DFT results

At the DFT (r2SCAN) level, Heusler Pd2MnGe (Fm-3m) shows a density of 9.55 g/cm³, an energy above competing phases of 63 meV/atom, a cohesive energy of 4.25 eV/atom and a states at Fermi level of 0.41 per eV per atom.
At the DFT (r2SCAN) level, triclinic Cu1 O3 Se1 (P-1) shows a density of 4.67 g/cm³, an energy above competing phases of -5 meV/atom and a cohesive energy of 3.78 eV/atom.
According to DFT (r2SCAN), monoclinic Mn1 Se5 Zn4 (Cm) has a density of 5.09 g/cm³, an energy above competing phases of 7 meV/atom and a cohesive energy of 3.04 eV/atom. When Zn0.8Mn0.2Se (alloy, wurtzite, P63mc) is measured, the density is 5.0685 g/cm³ (X-ray density, X-ray diffraction).
According to DFT (r2SCAN), ZnZrN2 (I41/amd) has a density of 6.61 g/cm³, an energy above competing phases of 77 meV/atom and a cohesive energy of 5.23 eV/atom.
According to DFT (r2SCAN), MnIr2Ga4 (R-3m) has a density of 11.24 g/cm³, an energy above competing phases of -41 meV/atom, a cohesive energy of 4.60 eV/atom and a states at Fermi level of 0.25 per eV per atom.
According to DFT (r2SCAN), rhombohedral Ca1 O3 Sn1 (R-3) has a density of 5.14 g/cm³, an energy above competing phases of 13 meV/atom and a cohesive energy of 5.26 eV/atom. Experimentally, Ca1 O3 Sn1 (perovskite type, Pnma) has a density of 5.572 g/cm³ (X-ray cell volume).
At the r2SCAN+U level, rhombohedral Mn3 O6 W1 (R-3) shows a density of 6.18 g/cm³ and an energy above competing phases of 14 meV/atom.
According to r2SCAN+rVV10, orthorhombic I1 Sb1 Se1 (Pnma) has a density of 5.66 g/cm³, an energy above competing phases of -42 meV/atom and a cohesive energy of 2.68 eV/atom. In experiments on I1 Sb1 Se1 (Pnma), the density is 5.8 g/cm³ (single crystal).
According to r2SCAN+rVV10, n = 2 Ruddlesden–Popper Sr3Ti2O7 has a density of 5.09 g/cm³, an energy above competing phases of -2 meV/atom and a cohesive energy of 6.43 eV/atom.
At the optB86b-vdW level, rhombohedral Se4 Sn3 (R-3m) shows a density of 5.98 g/cm³, an energy above competing phases of 12 meV/atom and a states at Fermi level of 0.48 per eV per atom.
According to r2SCAN+rVV10, InVO4-III has a density of 4.77 g/cm³, an energy above competing phases of -55 meV/atom and a cohesive energy of 5.48 eV/atom. Experimentally, InVO4 (phase not stated) has a density of 4.61 g/cm³ (crystalline phase).
At the DFT (r2SCAN) level, anti-K2NiF4-type Ca4As2O shows a density of 3.42 g/cm³, an energy above competing phases of -51 meV/atom and a cohesive energy of 4.37 eV/atom.
According to DFT (r2SCAN), tetragonal Fe2 Ir1 (I4/mmm) has a density of 12.97 g/cm³, an energy above competing phases of 10 meV/atom, a cohesive energy of 5.65 eV/atom and a states at Fermi level of 0.50 per eV per atom.
According to DFT (r2SCAN), triclinic KC3O5N4H (P-1) has a density of 2.04 g/cm³, an energy above competing phases of 711 meV/atom and a cohesive energy of 4.53 eV/atom.
According to DFT (r2SCAN), orthorhombic C1 Co2 (Pnnm) has a density of 7.98 g/cm³, an energy above competing phases of 251 meV/atom, a cohesive energy of 5.44 eV/atom and a states at Fermi level of 0.46 per eV per atom. In the lab, it shows a density of 7.76 g/cm³.
At the r2SCAN+U level, monoclinic Co1 O8 W2 Y1 (P2) shows a density of 7.48 g/cm³ and an energy above competing phases of 38 meV/atom.
At the DFT (r2SCAN) level, orthorhombic Fe2 Ga1 (Pnma) shows a density of 8.08 g/cm³, an energy above competing phases of 26 meV/atom, a cohesive energy of 4.15 eV/atom and a states at Fermi level of 0.41 per eV per atom.
According to DFT (r2SCAN), Rb2TeBr6 (I4/m) has a density of 4.01 g/cm³, an energy above competing phases of -73 meV/atom and a cohesive energy of 2.49 eV/atom.
According to DFT (r2SCAN), cubic Hf1 Ta1 V4 (F-43m) has a density of 10.02 g/cm³, an energy above competing phases of 48 meV/atom, a cohesive energy of 5.52 eV/atom and a states at Fermi level of 1.48 per eV per atom.
At the DFT (r2SCAN) level, Ti7W6O30 (P3) shows a density of 6.01 g/cm³, an energy above competing phases of 74 meV/atom, a cohesive energy of 6.58 eV/atom and a states at Fermi level of 0.22 per eV per atom.
At the r2SCAN+rVV10 level, Ruddlesden-Popper Ba2PbO4 (I4/mmm) shows a density of 7.39 g/cm³, an energy above competing phases of -21 meV/atom and a cohesive energy of 5.00 eV/atom. In experiments on it, the density is 7.34 g/cm³ (tetragonal).
According to r2SCAN+U, monoclinic Gd1 Li1 Mo2 O8 (P2/c) has a density of 5.45 g/cm³ and an energy above competing phases of 17 meV/atom. In experiments on Gd1 Li1 Mo2 O8 (scheelite, I41/a), the density is 5.25 g/cm³ (single crystal, X-ray).
According to optB86b-vdW, TiCuSiAs (P4/nmm) has a density of 6.13 g/cm³, an energy above competing phases of 18 meV/atom and a states at Fermi level of 0.27 per eV per atom.
At the DFT (r2SCAN) level, rhombohedral Ca1 Mg1 S2 (R-3m) shows a density of 2.63 g/cm³, an energy above competing phases of 28 meV/atom and a cohesive energy of 4.47 eV/atom.
According to DFT (r2SCAN), monoclinic As1 Te3 Zr3 (P2_1/m) has a density of 6.56 g/cm³, an energy above competing phases of 22 meV/atom, a cohesive energy of 4.95 eV/atom and a states at Fermi level of 0.45 per eV per atom.
According to DFT (r2SCAN), hexagonal Ba1 O9 Si4 (P-6c2) has a density of 3.80 g/cm³, an energy above competing phases of 9 meV/atom and a cohesive energy of 6.41 eV/atom.
At the DFT (r2SCAN) level, β-BaCu2S2 shows a density of 5.71 g/cm³, an energy above competing phases of 19 meV/atom and a cohesive energy of 4.26 eV/atom.
According to DFT (r2SCAN), triclinic CuWO4 (P-1) has a density of 7.74 g/cm³, an energy above competing phases of 4 meV/atom and a cohesive energy of 5.67 eV/atom. As measured, it has a density of 7.5 g/cm³ (298 K).
According to DFT (r2SCAN), hexagonal Sb3 Sc2 Y3 (P6_3/mcm) has a density of 5.85 g/cm³, an energy above competing phases of 41 meV/atom, a cohesive energy of 4.57 eV/atom and a states at Fermi level of 0.588 per eV per atom.
According to r2SCAN+rVV10, tetragonal Ag2 Cu1 Ta1 Te4 (P-42m) has a density of 6.76 g/cm³, an energy above competing phases of -4 meV/atom and a cohesive energy of 3.82 eV/atom.
At the r2SCAN+U level, Ge2MoO6 (C2/c) shows a density of 4.70 g/cm³ and an energy above competing phases of 109 meV/atom.
At the DFT (r2SCAN) level, tetragonal Be1 O4 Se1 (I-4) shows a density of 3.27 g/cm³, an energy above competing phases of -63 meV/atom and a cohesive energy of 4.38 eV/atom.